Computed values

MgRu2O6 (P312) | DFT-r2SCAN | formation energy per atom -1.47 eV per atom
Cs2 I6 In1 Sc1 (Fm$\bar{3}$m, cubic) | r²SCAN+rVV10 | formation energy per atom -1.39 eV per atom
Ce2 In1 Ir2 (P4/mbm, tetragonal) | DFT-r2SCAN | formation energy per atom -0.81 eV per atom
C2 Hf1 W1 (P6$_{3}$/mmc, hexagonal) | DFT-r2SCAN | formation energy per atom -0.61 eV per atom
Cd1 Cu2 Hf1 Se4 (I$\bar{4}$2m, tetragonal) | DFT-r2SCAN | formation energy per atom -0.73 eV per atom
Li4FeF7 (F-43m) | r²SCAN+U | formation energy per atom -2.98 eV per atom
RbCuCd3S4 (R3m) | DFT-r2SCAN | formation energy per atom -0.81 eV per atom
K6PBr3 (R-3) | DFT-r2SCAN | formation energy per atom -1.26 eV per atom